short-circuited Ru(0001)/HfO2(111)/Ru(0001) capacitor with a polar Pca2_1 film, 6 cation planes thick, hcp Ru strained to fit the film, abrupt single-domain model, polarization counted from cubic fluorite, with 1/2 H added for each outermost cation at its top interface, polarized toward the top interface
functional: RPBE on r2SCAN+rVV10 geometries
remark: not checked against measurements
change in electron barrier height at the top interface relative to the stoichiometric interface: -0.08 eV

4H-silicon carbide (P63mc), As substituting for Si paired with vanadium substituting for Si, 4H polytype, charge +1, spin 1/2, on the hexagonal site of Si and the quasi-cubic site of Si, about Cs symmetry, nucleus: C with 3 Si at 1.87 Å and 1 V at 1.97 Å, 1.97 Å from the atom with the most spin
functional: hybrid DFT (HSE06)
A_iso(¹³C): -17.5 MHz
b(¹³C) (where A∥ = a + 2b): 1.67 MHz
net unpaired spin inside the atomic Voronoi polyhedron: -0.009 electrons
Ns↑ − Ns↓ in the atom's PAW sphere: -0.003 electrons
net p-electron spin within the atom's projector augmented-wave sphere: -0.016 electrons

N2H4* → NH2NH* + H* on Mo(321) precovered with 9.0 CO/nm², in-plane cell area 1.11 nm²
functional: optB88-vdW//rev-vdW-DF2
remark: the same calculation in rev-vdW-DF2 missed its lab check on clean surfaces' barriers; the layer has a lower arrangement that the search missed; counts from the reactant's rearranged layer; the search may have missed a lower arrangement of the layer; any barrier to entering the layer is left out
transition-state energy relative to the gas-phase reactant: -1.07 eV

pristine AlAs(110), reaction H2Se(g) → SeH* + H* (dissociative adsorption; SeH goes to the Al atom and H to the As atom) at two bonded surface atoms (bare Al and bare As), in-plane supercell area of 1.36 nm²
functional: r2SCAN+rVV10
final-state Se–Al bond length (new bond): 2.34 Å
final-state H–As bond length (new bond): 1.51 Å

Ti2AlN (P63/mmc), Ga substituting for N
functional: DFT (r2SCAN)
remark: not checked against measurements
solution energy of Ga relative to bulk Ga and N2: 7.18 eV

monoclinic hafnia (P21/c), Sc–Li defect pair (Sc_Hf–Li_i), charge 0, atom: Sc with 7 O at 2.07 to 2.37 Å and 1 Li at 2.36 Å, part of the defect
functional: DFT (r2SCAN)
ground-state Bader charge of Sc: 2.07 e

ordered Hf0.5Zr0.5O2 (Pc), F–Ga defect pair (F_O–Ga_Hf), polar orthorhombic phase, Hf and Zr in alternate (001) planes, charge -1, spin 1/2, on the O site with 2 Hf and 1 Zr at a mean 2.11 Å, about C1 symmetry, nucleus: O with 1 Ga at 1.98 Å, 2 Zr at 2.15 to 2.21 Å and 1 Hf at 2.21 Å, 1.98 Å from the atom with the most spin
functional: hybrid DFT (HSE06)
remark: this charge is never the stable one
principal component of A(¹⁷O) with the smallest absolute value: -70.3 MHz
¹⁷O HFC principal value Aii (second largest in magnitude): -70.5 MHz
¹⁷O HFC principal value Aii (greatest in magnitude): -92.8 MHz
core-polarization contribution to the ¹⁷O isotropic hyperfine coupling constant: 4.91 MHz

In-Ga-Zn oxide (amorphous, 2:3:1 metal atomic ratio), O atom (bonded to 1 In, 2 Ga and 1 Zn; 3.44 Å from the defect) at interstitial H (charge -1; as H on metal; nearest metals Zn at 1.6 Å, Ga at 1.7 Å, Ga at 3.2 Å, Ga at 3.5 Å and Zn at 3.6 Å)
functional: DFT (r2SCAN)
remark: not checked against measurements; a learned potential made the glass; usually not the lowest form at this charge; without the cell's charged background, about 0.2 eV higher per unit of positive charge; with the core hole its sign may differ
initial-state ΔBE(O 1s) vs. the O mean in the defect-free film: 0.20 eV
O 1s BE shift (initial state only, same atom, defective minus pristine): 0.19 eV